Computed values

Q: What does r2SCAN+rVV10 give for tetragonal Cl2 Cs2 I2 Mg1 (#139)?
A: The mass per unit volume is 4.04 g/cc, the energy relative to competing phases is 20 meV/atom and the atomization energy per atom is 3.24 eV per atom.